Simulation summary

formula & symmetry & case & functional & remark & result \\
\hline
Ru-site Y in amorphous Ru₄₆W₂₈N₂₆ & - & mean over sites & DFT (r2SCAN) & not checked against measurements; a learned potential made the glass; the glass settled further at some sites; only 2 sites gave a value & substitution energy (against bulk Y and bulk Ru) -0.37 eV \\
(101) surface of α-cristobalite SiO₂ with 4.9 Q³ silanols/nm² & - & band of the O-H stretch of hydrogen-bonded OH bonded to Hf and Si (one mode per cell) at the reacting site before the step O-HfCl3* + H → O-HfCl2* + HCl (earlier: HfCl4 binds at O-H and loses Cl as HCl), 1.6 nm² cell & r2SCAN+rVV10 & - & mean length of the stretching bonds 0.978 Å; Cartesian force constant between the bond's two atoms (along the bond) 42.9 eV/Å²; hydrogen-bond length from H to O 2.15 Å \\
(0001) surface of β-Si₃N₄ terminated by NH₂ (6.0 nm⁻²) and NH (6.0 nm⁻²) & - & etch step (*N)2(*NH)TiF + HF(g) → (*N)2TiF2···*NH2 (HF adding across the Ti-N back bond (to *NH); Ti in place of the reacting Si atom), 1.50 nm² cell & transition-state theory on RPBE//r2SCAN+rVV10 & r2SCAN+rVV10 missed its lab check on barriers & log10 of the rate of crossing the barrier in s⁻¹ (from the gas at 1 Torr, per free site, 250 °C) -1.6; log10 of the rate of crossing the barrier in s⁻¹ (from the gas at 1 Torr, per free site, 600 °C) 0.2; log10 of the rate constant of crossing the barrier in s⁻¹ (from the adsorbed state, 25 °C) -1.4; log10 of the rate constant of crossing the barrier in s⁻¹ (from the adsorbed state, 250 °C) 4.6; log10 of the rate constant of crossing the barrier in s⁻¹ (from the adsorbed state, 600 °C) 7.9 \\
V_O near the a-Al₂O₃/bixbyite-In₂O₃(001) interface & - & 0.1 Å into the bixbyite In2O3 from interface 2, at a site bonded to 1 Al + 2 In & TASK & one site in one model; a metastable level in HSE06; the same calculation in HSE06 missed its lab check & transition level above valence band of bixbyite In2O3 (+2/+1) 2.48 eV; transition level above valence band of bixbyite In2O3 (+1/0) 2.18 eV \\
Pt2Si & I4/mmm & in shear on (010) along [100], other stresses relaxed & DFT (PBEsol) & - & true shear stress (at 1.4% shear strain) 2.37 GPa; true shear stress (at 2.4% shear strain) 4.15 GPa; true shear stress (at 3% shear strain) 5.05 GPa; true shear stress (at 3.5% shear strain) 5.90 GPa; true shear stress (at 3.9% shear strain) 6.49 GPa \\
aqueous cleavage of the Si-B bond of SiF3-BH3⁻ (a cluster model of boron-doped silicon) by HF & - & 3 further explicit waters, etchant at 1 mol/L, associative path & LC-ωPBE-D3(BJ)/SMD//B3LYP-D4 & this method missed its lab check; in ωB97M-V/SMD it lies below a neighboring minimum, so is no barrier from that side & Gibbs energy of the first transition state relative to the separated reactants (Si-F forms and H transfer, 25 °C) 79.0 kJ/mol \\
(Ca, Hf)-codoped w-GaN with Ca on 16.7% and Hf on 16.7% of cation sites & - & (0001) film at -2% biaxial strain, one quasi-random Ga32Ca8Hf8N48 cell, lowest unconstrained path found for polarization reversal in 48 formula units & r2SCAN+rVV10 & not checked against measurements & switching barrier 73.9 meV per formula unit \\
amorphous mixed oxide of indium, gallium and zinc in the atomic proportions 3:2:1 & - & O atom (bonded to 1 In, 1 Ga and 1 Zn; 1.48 Å from the defect) at interstitial H (charge -1; as a hydroxyl; nearest metals Ga at 2.3 Å, Zn at 2.6 Å, In at 2.7 Å, Ga at 2.7 Å and Ga at 3.0 Å) & DFT (r2SCAN) & not checked against measurements; a learned potential made the glass; it may ionize in a larger cell; metals trap two of the electrons, and in HSE06 such forms are almost never as stable as charge +1; without the cell's charged background, about 0.2 eV higher per unit of positive charge; with the core hole its sign may differ & initial-state O 1s binding-energy shift (relative to its element's mean in the defect-free film) 0.16 eV; initial-state O 1s binding-energy shift (relative to the same atom without the defect) 0.40 eV \\
non-crystalline Ta₃N₅ & - & reaction Ta-N + HBr → Ta-Br + H-N of one molecule with one Ta-N bond, at one 2 Å bond picked for a low transition state, with the attacked Ta bonded to 5 N, and the leaving N to 3 Ta at angles of 113° and 137° to the bond & r2SCAN on r2SCAN+rVV10 geometries & the same calculation in r2SCAN+rVV10 missed its lab check on reaction energies; a learned potential made the glass; other bonds change too; the search is unsure in glasses with a metal; the molecule splits at another bond first; the attacked bond doesn't fully break & reaction energy (from the free gas and the empty glass, negative if favourable) 0.83 eV \\
elementary step SiHF* → SiF* + H* at the Co/Si-terminated (110) surface of CoSi₂ & - & - & r2SCAN+rVV10//rev-vdW-DF2 & not checked against measurements & reaction energy (each species adsorbed separately) -0.68 eV \\
4H-silicon carbide & P6₃mc, hexagonal & nearest-neighbor B(Si)–Fᵢ pair, 4H polytype, charge -1, spin 1/2, on the quasi-cubic site of Si, about C1 symmetry, nucleus: B with 1 F at 1.39 Å and 3 C at 1.71 to 1.72 Å, part of the defect, 3.22 Å from the atom with the most spin & r2SCAN on HSE06 geometries & this charge is never the stable one & quadrupole coupling eQVzz/h of ¹¹B 1.34 MHz; net spin on the atom (in its Voronoi cell) 0.015 electrons \\
the reaction CoH(PF3)4* + H* → Co(PF3)4* + H2* on Co/Si-terminated CoSi(100) precovered with 10.2 H per nm² & - & 1.56 nm² cell & r2SCAN+rVV10//rev-vdW-DF2 & the same calculation in rev-vdW-DF2 missed its lab check on clean surfaces' barriers; the slab's lower magnetic state isn't used; the clean surface's cell may differ in width & energy of the transition state less that on the clean surface, both relative to the gas 0.63 eV \\
amorphous mixed oxide of indium, gallium and zinc in the atomic proportions 5:1:6 & - & O atom (bonded to 3 In and 1 Zn at 2.11 to 2.19 Å), defect-free, quenched sample 5 & DFT (r2SCAN) & such values missed their lab check; a learned potential made the glass; the sign means little, as η is near 1 & quadrupole coupling C_Q of ¹⁷O 2.18 MHz; field-gradient asymmetry η 0.98 \\
monoclinic hafnium oxide & P2₁/c, monoclinic & nearest-neighbor C(O)–Sc(Hf) pair, charge +1, spin 1, on the O site with 3 Hf at a mean 2.08 Å, about C1 symmetry, nucleus: Hf with 6 O at 2.04 to 2.27 Å and 1 C at 2.46 Å, 2.46 Å from the atom with the most spin & r2SCAN on HSE06 geometries & the ground state is unsure & net spin on the atom (in its Voronoi cell) 0.091 electrons \\
N vacancy close to the Si(111)/Si₃N₄ interface & - & 3.2 Å into the amorphous Si3N4 from interface 1, at a site bonded to 3 Si & HISS & one site in one model; shallow levels aren't counted & stable charge with the Fermi level at the VBM of Si 1 e; stable charge with the Fermi level at the CBM of Si -1 e \\
saddle point for cleavage of the Zn-S bond of the Zn(OH)(H₂O)₂-SH model cluster of ZnS by H2O, in aqueous solution & - & 3 further explicit waters, in pure water, hydrolysis; at this point: Zn-O forms and Zn-S breaks & B3LYP-D4/C-PCM & - & Zn-S distance (bond to the leaving group) 3.068 Å; magnitude of the imaginary frequency 96 cm-1; Zn-O distance (forming bond) 2.070 Å; angle between the forming bond and the bond to the leaving group 70 degrees \\
MgZnO2 (Pmc21) with Al on 3.12% of the Mg sites (6.6×10²⁰ cm⁻³) & - & ordered alloy, periodic array of neutral dopants, at the undoped r2SCAN lattice, no spin-orbit coupling & TASK on r2SCAN geometries & not checked against measurements & shift on doping of the lowest level into which the valence band edge splits -0.051 eV; spectral weight of the lowest level into which the valence band edge splits 29 %; shift on doping of the second-lowest level into which the valence band edge splits 0.019 eV; spectral weight of the second-lowest level into which the valence band edge splits 61 % \\
stibnite Sb2S3 & Pnma & Ag on Sb's site, on the 4c site with 6 S neighbours at a mean 2.84 Å & G0W0 from r2SCAN + r2SCAN+rVV10 relaxation energies & a lower state may be missing; less sure for a partly filled d or f shell; not converged with the cell's size; not checked against measurements & transition level above valence band (+2/0) 0.24 eV \\
indium gallium oxide (amorphous, 1 In per 2 Ga) & - & In atom (bonded to 6 O; 3.02 Å from the defect) at interstitial H (charge +1; as a hydroxyl; nearest metals Ga at 2.4 Å, In at 2.6 Å, In at 2.7 Å, In at 3.0 Å and Ga at 3.1 Å) & DFT (r2SCAN) & not checked against measurements; a learned potential made the glass; without the cell's charged background, about 0.2 eV higher per unit of positive charge; with the core hole its sign may differ & initial-state In 1s binding-energy shift (relative to its element's mean in the defect-free film) -0.42 eV; initial-state In 1s binding-energy shift (relative to the same atom without the defect) -0.14 eV \\
amorphous mixed oxide of indium, gallium and zinc in the atomic proportions 1:4:1 & - & O atom (bonded to 4 Ga at 1.97 to 2.11 Å), defect-free, quenched sample 7 & HSE06 on r2SCAN geometries & such values missed their lab check; a learned potential made the glass & quadrupole coupling C_Q of ¹⁷O 1.63 MHz \\
tetragonal rutile tin dioxide & - & Caᵢ defect, in the lowest form on its migration path & DFT (r2SCAN) & not checked against measurements & relaxation volume (charge +2, Fermi level at the valence band top) 16.2 Å³; relaxation volume (charge +2, Fermi level at the conduction band bottom) 33.4 Å³ \\
Ta5N6 & P63/mcm & Co on Ta's site, the lowest of the inequivalent sites & optB86b-vdW on r2SCAN geometries & not checked against measurements & solution energy (against bulk Co and bulk Ta) 1.81 eV \\
Ti(CH₃)Cl₃* dissociation to TiCl₃* and CH₃* on the Al-terminated Al₃Ti(110) surface at a precoverage of 17.1 H nm⁻² & - & 1.4 nm² cell & RPBE//rev-vdW-DF2 & the saddle has no imaginary mode on a rigid slab; the layer rearranges into a higher form than its reference, and a lower one may exist; the search may have missed a lower arrangement of the layer; any barrier to entering the layer is left out & energy of the transition state relative to the gas-phase reactant 0.41 eV \\
Si(111), with one H on each top Si atom, after 5.2 exchanges per nm² of H for F & - & one impact of a neutral 50 eV Ar atom, incident along the normal, aimed at a point 0.1 Å from the highest Si atom, on a line that passes 0.10 Å from H 1.5 Å above the top and 0.10 Å from Si at the top, slab at 0 K, depths below the host's highest atom, negative above it & r2SCAN molecular dynamics & one trajectory, not a mean & distance from the projectile to its nearest atom (at 0.8 fs) 2.95 Å; distance from the projectile to its nearest atom (at 5 fs) 2.31 Å; distance from the projectile to its nearest atom (at 9.2 fs) 1.72 Å; distance from the projectile to its nearest atom (at 13.4 fs) 1.31 Å; distance from the projectile to its nearest atom (at 16.7 fs) 1.12 Å; distance from the projectile to its nearest atom (at 18.2 fs) 1.22 Å \\
aluminum arsenide & - & nearest-neighbor Be(Al)–Be(Al) pair, in its lowest form at each charge & HSEsol & the pair may not be bound; not checked against measurements & lowest principal value of the elastic dipole (positive if it expands the crystal) (charge -2, Fermi level at the valence band top) -10.4 eV; middle principal value of the elastic dipole (positive if it expands the crystal) (charge -2, Fermi level at the valence band top) -10.3 eV; highest principal value of the elastic dipole (positive if it expands the crystal) (charge -2, Fermi level at the valence band top) -10.2 eV \\
titanium nitride & Fm-3m, cubic & In(Ti) defect, rich limits set by the pure elements or spontaneous vacancies, ignoring other compounds & PBEsol on r2SCAN geometries & not checked against measurements & solution energy (Ti-rich, In from bulk In) 5.17 eV; solution energy (N-rich, In from bulk In) 2.63 eV \\
rutile titanium dioxide & - & nearest-neighbor Ga(Ti)–V(O) pair, charge 0, spin 1/2, about C1 symmetry, nucleus: Ti with 6 O at 2.00 to 2.02 Å, with the most spin & hybrid DFT (HSE06) & hardly checked against measurements for such a metal; the defect's images may have set the spin's place; much of the isotropic part may be the PAW potential's error; the orbital term is left out, and may be large & principal ⁴⁷Ti hyperfine value (smallest in size) 10.2 MHz; principal ⁴⁷Ti hyperfine value (middle in size) 20.4 MHz; principal ⁴⁷Ti hyperfine value (largest in size) 52.6 MHz; core-polarization part of the isotropic ⁴⁷Ti hyperfine coupling 44.9 MHz \\
the reaction Al(Me-amd)(CH3)2* → Al(CH3)2* + Me-amd* on Al-terminated Ni2Al3(10-11) & - & Me-amd: N,N'-dimethylacetamidinate & RPBE//rev-vdW-DF2 & this method puts whole depositions too far uphill & reaction energy (each species adsorbed separately) -0.57 eV \\
N interface diffusion at the Rh(111) ∥ β-Si₃N₄(0001) CSL interface & - & matched at 25:3 surface cells, rotated by 30°, Si3N4 strained by 2% and 2% & DFT (PBEsol) & the same calculation in r2SCAN missed its lab check; an idealized interface & migration barrier of the interstitial N (along [-101]) 1.33 eV; migration barrier of the interstitial N (along [1-21]) 1.33 eV \\
tantalum aluminum carbide Ta₂AlC & P6₃/mmc, hexagonal & vacancy-assisted Bi migration, on Al's site, paired with a vacancy of Al & optB86b-vdW on r2SCAN geometries & the same calculation in r2SCAN missed its lab check; may not be converged with the cell's size & activation energy of diffusion at a fixed vacancy concentration 0.16 eV \\
reaction Ti(N(CH3)2)3(Cp)* → Ti(CH3NCH2)(N(CH3)2)2(Cp)* + H* on Si-terminated C54-TiSi2(111) precovered with 8.8 Cl per nm² & - & 1.82 nm² cell & r2SCAN+rVV10//rev-vdW-DF2 & the same calculation in rev-vdW-DF2 missed its lab check on clean surfaces' barriers; the surface itself rearranges; the layer rearranges into a lower form than its reference; an adsorbed state may be short-lived; counts from the reactant's rearranged layer; may include a further rebuilding of the surface; only an estimate, as no saddle converged & activation barrier from the adsorbed reactant 0.26 eV \\
CdI2-type hafnium disulfide & - & Bi(S) defect, in the growth that favours it most, with chemical potentials relative to the elements of 0 eV for Bi and -1.85 eV for S & r2SCAN+rVV10 with HSE06 band edges & not checked against measurements & formation energy with Fermi level at valence band top (charge +4) -1.43 eV; formation energy with Fermi level at valence band top (charge +3) -0.99 eV; formation energy with Fermi level at valence band top (charge +2) -0.09 eV; formation energy with Fermi level at valence band top (charge +1) 0.76 eV; formation energy with Fermi level at valence band top (charge 0) 2.01 eV; formation energy with Fermi level at valence band top (charge -1) 3.35 eV \\